Mg2SnO4 [C2/m]
functional: GGA-PBEsol
cell volume per atom: 11.4 Å^3/atom